| formula | symmetry | system | functional | remark | result | measured |
|---|---|---|---|---|---|---|
| GeSiH2 | P-3m1 | - | hybrid DFT (HSE06) | - | formation energy 0.1 eV/atom | - |
| Ca2Al2SiO6(OH)2 | I-42m | - | DFT (r2SCAN) | - | magnetic moment 0.0 μB/atom | - |
| Sb2O5 | C2/c | spin polarization neglected | r2SCAN+rVV10 | - | formation energy -1.5 eV/atom | Sb2O5 (C2/c): formation enthalpy -971.9 kJ/mol, or -1.439 eV/atom (298 K) |
| Ba3Mn4Zn4As4Te5 | P42/mmc | - | r2SCAN+rVV10 | - | formation energy -0.9 eV/atom | - |
| Ca3MoO6 | R-3 | - | DFT (r2SCAN) | - | magnetic moment 0.0 μB/atom | - |
| LuNi4Sn2 | I4/mcm | (310) surface, no spin | DFT (r2SCAN) | - | work function 4.3 eV | - |
| Li6Ni2CuN3 | R-3 | - | DFT-PBEsol | - | magnetic moment 0.0 μB/atom | - |
| MgZnGa2AlAs3S2 | R3m | (11-20) surface | DFT (r2SCAN) | - | surface energy 0.7 J/m2 | - |
| o-P2O5 | - | - | hybrid DFT (HSE06) | - | computed band gap 7.7 eV | P2O5 (amorphous): optical gap 8.6 eV (UV absorption edge) |
| HfZr3O8 | P-1 | - | the RPA on formation and cohesion (on r2SCAN's orbitals) | from hcp Zr | formation energy by the RPA -3.71 eV per atom | - |
| CuMg2GaS4 | I-4 | (110) surface | DFT (r2SCAN) | - | surface energy 0.9 J/m2 | - |
| IrTaO4 | Cmmm | - | DFT (r2SCAN) | - | volume 11 Å³/atom | - |